Computed values

Calculations on an O atom (bonded to 1 Ga and 2 Zn; 3.43 Å from the defect) at an O vacancy holding two H (charge +2; as one H on metal and a hydroxyl; the missing O was bonded to 1 Ga and 3 Zn; nearest metals Ga at 1.9 Å, Zn at 1.9 Å, Zn at 2.1 Å, Zn at 2.8 Å and Zn at 3.3 Å) in amorphous ternary oxide containing gallium and zinc in a mole ratio of 1 to 2 with HSE06 on r2SCAN geometries (remark: such values missed their lab check; a learned potential made the glass; the sign means little, as η is near 1) yield a ¹⁷O QCC (C_Q) of -4.51 MHz.

Calculations on rock salt AlN with Ca on 8.33% of the cation sites and Zr on 8.33% of the cation sites (stress-free, one quasi-random Al40Ca4Zr4N48 cell) with r2SCAN+rVV10 (remark: not checked against measurements) yield an a of 4.181 Å.